Calculations on K$_{3}$Np$_{3}$HfS$_{8}$ [R-3m, #166] with r2SCAN+rVV10 yield a quadrupole coupling size (Hf) of 141 MHz and a highest NQR line (Hf) of 30.2 MHz.
Calculations on Tl3Mg2ZnF9 [P-3m1] with r2SCAN shifted to the HSE06 gap yield an onset of direct absorption at 1 per μm of 5.28 eV, a calculated onset above band gap of 0.14 eV, an onset of direct absorption at 10 per μm of 5.39 eV, a direct absorption at 589 nm of 0.00 per μm and an efficiency of an ideal solar cell 0.5 μm thick by direct absorption of 0.0 %.
Calculations on Cu$_{13}$CrGe$_{3}$S$_{16}$ colusite with DFT-r2SCAN yield a nearest neighbours (Cr–S) of 2.19 Å, a nearest neighbours (Ge–S) of 2.25 Å and a nearest neighbours (Cu–S) of 2.26 Å.
With r2SCAN+rVV10, we obtain for FrCuSb$_{2}$S$_{4}$ [C2/c, #15] a field gradient Vzz (Sb) of -25.2 ×10²¹ V/m², a field gradient's asymmetry (Sb) of 0.57, a quadrupole coupling size (Sb) of 330 MHz and a highest NQR line (Sb) of 93.9 MHz.
With r2SCAN+U, we obtain for MnPaNpO6 [P21/c] a field gradient Vzz (Mn) of -2.34 ×10²¹ V/m², a field gradient's asymmetry (Mn) of 0.41, a quadrupole coupling size (Mn) of 18.6 MHz and a highest NQR line (Mn) of 5.43 MHz.
With DFT-r2SCAN, we obtain for HfFe$_{4}$Sn [F-43m, #216] a magnetisation of 1.25 T and a spin polarisation at Fermi level of -15 %.
With r2SCAN shifted to the HSE06 gap, we obtain for SrGe(AsO$_{4}$)$_{2}$ [C2/m, #12] an onset of direct absorption at 1 per μm of 5.28 eV, a calculated onset above band gap of 0.32 eV, an onset of direct absorption at 10 per μm of 6.39 eV, a direct absorption at 589 nm of 0.00 per μm and an efficiency of an ideal solar cell 0.5 μm thick by direct absorption of 0.0 %.
Calculations on Zr5Si3 [I4/mcm] with DFT-r2SCAN (remark: metallic, and in good metals electrons carry most of the heat) yield a bulk over shear modulus of 2.18, a longitudinal sound speed of 6.01 km/s, a transverse sound speed of 3.21 km/s, a mean sound speed of 3.58 km/s, a Debye temperature of 400 K and a minimum lattice thermal conductivity of 0.97 W/(m K). Experimentally, Zr5Si3 (P63/mcm) has a Debye temperature of 434 K (calorimetric, low-temperature specific heat).